{"formula": "BiBrSr4Te2", "sg": "#139", "xc": "MACE-MPA-0+D3(BJ) (machine-learned potential)", "remark": "without LO-TO splitting", "highest phonon wavenumber at q = 0 (without LO–TO splitting) [cm⁻¹]": 136}
{"formula": "La-Zn-Ga compound La3Zn2Ga", "sg": "#65", "case": "(1 0 0) surface, film 7.8 angstroms in thickness", "xc": "HSE06", "work function Φ [eV]": 3.10}